crystal  symmetry  measured  functional  remark  ΔEf [eV per atom]
Mg3Ag2P2S  P4/mmm  -  r2SCAN+D4  doubtful: it includes the strain energy of another functional's geometry  -0.59
HfSiC2  P3m1  -  rSCAN  doubtful: it includes the strain energy of another functional's geometry  -0.23
InGaBi2  R-3m, no. 166  -  RPBE  doubtful: it includes the strain energy of another functional's geometry  0.11
Ge2ZrTiO6  P4mm, no. 99  -  GGA-PBE  doubtful: it includes the strain energy of another functional's geometry  -2.17
Ti4Ta4CN7  Amm2  -  GGA-PBE  doubtful: it includes the strain energy of another functional's geometry  -1.48
Au2Ga2S3Se  Pm, no. 6  -  GGA-PBEsol  doubtful: it includes the strain energy of another functional's geometry  -0.21
K6ZnTe4  P63mc  -  PET-OMat-S (machine-learned potential)  -  -0.97
CsLiNb2O6  P4/mmm, no. 123  -  GGA-PBEsol  -  -2.44
CoIn2  I4/mmm, no. 139  -  RPBE  doubtful: it includes the strain energy of another functional's geometry  0.32
Pb8S3Se3Te2  Pm, no. 6  -  revTPSS  doubtful: it includes the strain energy of another functional's geometry  -0.49
titanium carbide (TiC)  P63/mmc, no. 194  TiC (NaCl type, Fm-3m): formation enthalpy = -184.1 kJ/mol, or -0.95401 eV/atom (298 K)  MACE-MPA-0 (machine-learned potential)  -  -0.35
TiMo2Ni9  R3m, no. 160  -  SCAN  doubtful: it includes the strain energy of another functional's geometry  -0.14